Simulation summary

## interstitial F in amorphous Ga-Zn oxide (Ga:Zn = 5:1), mean over sites
DD-PBE0 + transition-state theory with r2SCAN prefactors results
remark: a learned potential made the glass; not checked against measurements; a lower hop is often missed; one hop doesn't show how mobile it is
log10 Γ for the lowest-barrier hop of F to another site, Γ in s⁻¹, q = -1, 100 °C: 1.3
log10 Γ for the lowest-barrier hop of F to another site, Γ in s⁻¹, q = -1, 250 °C: 4.6
log10 Γ for the lowest-barrier hop of F to another site, Γ in s⁻¹, q = -1, 400 °C: 6.4